Within r2SCAN, CoVS3 (P21/m) is found to have an average distance from S to its 3 nearest neighbors of 2.277 Å.